Simulation summary

When LuSF (P4/nmm) is calculated with r2SCAN, the E_f is -3.22 eV per atom.